DFT results

compound & space group & theory & calculated band gap [eV] \\
\hline
monoclinic FeP$_{4}$O$_{12}$ & No. 4 & HSE06 & 1.41 \\
triclinic C$_{16}$H$_{14}$N$_{2}$O$_{5}$ & No. 2 & r2SCAN+rVV10 & 1.13 \\